DFT results

intermetallic Pt3Ni4 [C2/m] | DFT (PBEsol) | electronic DOS in a window of about ±0.2 eV centered on the Fermi energy: 1.492 states/eV per atom | spin polarisation near the Fermi level: -54.91 % | largest atomic spin magnetic moment: 0.691 Bohr magnetons
FeNi3S4 (iron nickel sulfide) [P-43m] | DFT (PBEsol) | electronic DOS in a window of about ±0.2 eV centered on the Fermi energy: 0.581 states/eV per atom | spin polarisation near the Fermi level: 50.05 % | Voigt–Reuss–Hill shear modulus: 28.33 GPa | Hill-averaged Young's modulus: 72.40 GPa | elastic modulus C11: 105.5 GPa | elastic modulus C12: 28.68 GPa
Fe5Ga4Si [P4/mmm] | DFT (PBEsol) | electronic DOS in a window of about ±0.2 eV centered on the Fermi energy: 1.013 states/eV per atom | spin polarisation near the Fermi level: -57.38 % | largest atomic spin magnetic moment: 0.751 Bohr magnetons
CaCuAl4Ge2 (calcium copper aluminum germanide) [R-3m] | AM05 | electronic DOS in a window of about ±0.2 eV centered on the Fermi energy: 0.207 states/eV per atom
TiMo5Ge2 (titanium molybdenum germanide) [P-4m2], at 12 GPa | BLYP | electronic DOS in a window of about ±0.2 eV centered on the Fermi energy: 0.456 states/eV per atom
TiSb3P [Pm], +3% uniaxial strain along [010] | DFT (PBEsol) | electronic DOS in a window of about ±0.2 eV centered on the Fermi energy: 0.733 states/eV per atom | energy relative to the unstrained structure: 5.337 meV per atom | applied uniaxial stress (σ > 0 for tension): 1.687 GPa
ZrGe2 [P6222] | DFT-LDA | electronic DOS in a window of about ±0.2 eV centered on the Fermi energy: 0.399 states/eV per atom
LaGe (lanthanum germanide) [P63/mmc], started as wurtzite | DFT (PBEsol) | electronic DOS in a window of about ±0.2 eV centered on the Fermi energy: 1.589 states/eV per atom | energy relative to the Cmcm phase: 669.3 meV per atom
intermetallic Mg4La2PtZn [Amm2] | AM05 | electronic DOS in a window of about ±0.2 eV centered on the Fermi energy: 0.623 states/eV per atom
yuanjiangite (AuSn), +1.5% uniaxial strain along [0001], other dimensions held | hybrid DFT (HSE06) | electronic DOS in a window of about ±0.2 eV centered on the Fermi energy: 0.300 states/eV per atom | mean carrier speed at the Fermi energy: 12.96 10⁵ m/s
TiNiGe [P-62m], +0.8% biaxial strain in the (10-10) plane | DFT (r2SCAN) | electronic DOS in a window of about ±0.2 eV centered on the Fermi energy: 0.610 states/eV per atom | energy relative to the unstrained structure: 1.395 meV per atom | average in-plane stress (σ_xx + σ_yy)/2 (tensile > 0): 2.178 GPa
Ag2SnSbSe4 [P2/m] | v2-sregTM | electronic DOS in a window of about ±0.2 eV centered on the Fermi energy: 0.218 states/eV per atom
intermetallic TiZnAl [P63/mmc] | HSE12s (remark: doubtful) | electronic DOS in a window of about ±0.2 eV centered on the Fermi energy: 0.218 states/eV per atom
intermetallic Ru2CoNiAl4 [P4mm], on the lattice of Ru2PtNiAl4 | HISS+SOC | electronic DOS in a window of about ±0.2 eV centered on the Fermi energy: 0.213 states/eV per atom
CrMg2AuN (chromium magnesium gold nitride) [P4/mmm] | PBEsol+SOC (remark: not the ground state) | electronic DOS in a window of about ±0.2 eV centered on the Fermi energy: 0.534 states/eV per atom | largest atomic spin magnetic moment: 2.389 Bohr magnetons | maximum absolute site-resolved orbital moment m_orb: 0.026 Bohr magnetons
intermetallic Y2Ru3Cu [R-3m], +1.2% biaxial strain in the (0001) plane | DFT (PBEsol) | electronic DOS in a window of about ±0.2 eV centered on the Fermi energy: 1.087 states/eV per atom | energy relative to the unstrained structure: 4.740 meV per atom | average in-plane stress (σ_xx + σ_yy)/2 (tensile > 0): 3.580 GPa
ordered InP0.5Sb0.5 [P-4m2] | optB88-vdW | electronic DOS in a window of about ±0.2 eV centered on the Fermi energy: 0.401 states/eV per atom | mean carrier speed at the Fermi energy: 9.436 10⁵ m/s
RuO2 (ruthenium oxide) [P42/mnm], +4.5% shear strain between [100] and [001] | DFT (r2SCAN) | electronic DOS in a window of about ±0.2 eV centered on the Fermi energy: 0.510 states/eV per atom | energy relative to the unstrained structure: 8.012 meV per atom | shear stress: 5.471 GPa
intermetallic TiNi4Al3 [I4/mmm] | DFT (PBEsol) | electronic DOS in a window of about ±0.2 eV centered on the Fermi energy: 0.430 states/eV per atom
RuPt4NiSi4 [Amm2] | DFT (r2SCAN) | electronic DOS in a window of about ±0.2 eV centered on the Fermi energy: 0.456 states/eV per atom
ordered Sc3Al0.5Ga0.5O [Fmmm], -1% uniaxial strain along [010] | hybrid DFT (HSE06) | electronic DOS in a window of about ±0.2 eV centered on the Fermi energy: 0.406 states/eV per atom | energy relative to the unstrained structure: 1.031 meV per atom | applied uniaxial stress (σ > 0 for tension): -2.021 GPa
intermetallic Fe3Zn [I4/mmm] | WC | electronic DOS in a window of about ±0.2 eV centered on the Fermi energy: 0.740 states/eV per atom | mean carrier speed at the Fermi energy: 3.056 10⁵ m/s | spin polarisation near the Fermi level: -24.49 % | largest atomic spin magnetic moment: 2.379 Bohr magnetons
CdGaBiTe (cadmium gallium bismuth telluride) [R3m] | DFT (PBEsol) | electronic DOS in a window of about ±0.2 eV centered on the Fermi energy: 0.042 states/eV per atom
HfNbV2N4 [P4/mmm] | SCAN | electronic DOS in a window of about ±0.2 eV centered on the Fermi energy: 0.456 states/eV per atom | spin polarisation near the Fermi level: 39.61 % | largest atomic spin magnetic moment: 1.906 Bohr magnetons